Simulation summary

Formula; System; Method; Remark; Initial-state energy relative to the isolated neutral dangling bond and gas-phase H2 [eV]; ΔETS vs. DB⁰ + H2(g) [eV]; Energy of the final state with respect to the neutral dangling bond plus free H2 [eV]
three-coordinated Si defect (2 × Si, 1 × O neighbors) near the interface of Si(001) with a SiO2/Al2O3 stack, SiO2 next to the Si; 0.5 Å into the Si from interface 1, the upper (001) face of Si against SiO2, total charge 0, reaction: Si• + H2 → Si-H + H; RPBE; "one path at one site in one model; the released atom ends up bonded, not free; the same calculation in HSE06 missed its lab check"; 0.51; 1.43; 0.54